compound & space group & functional & result \\
\hline
AlInSe$_{2}$Te$_{2}$Zn & #1 & r2SCAN+rVV10 & occupation n_3d per Zn atom 10; centroid of the occupied Zn 3d PDOS (E$_{VBM}$ = 0) -6.80 eV; occupation n_5s per In atom 1.1; centroid of the occupied In 5s PDOS (E$_{VBM}$ = 0) -6.02 eV; occupation n_5p per In atom 1.7; occupation n_3p per Al atom 1.7 \\
F$_{8}$Zn$_{2}$Zr & #12 & r2SCAN & average Bader volume of Zn 8.8 Å3; average Bader volume of Zr 9.9 Å3; average Bader volume of F 14.0 Å3 \\
beta-TiFeH & Pmma & r2SCAN & mean Bader effective charge Q$_{B}$ of Ti 1.34 e; mean Bader effective charge Q$_{B}$ of Fe -0.76 e; mean Bader effective charge Q$_{B}$ of H -0.58 e \\
LuCm(PO4)2 & I-4m2 & r2SCAN shifted to the HSE06 gap & refractive index at 589 nm (E ⊥ c) 1.76; refractive index n$_{c}$ at 589 nm 1.83 \\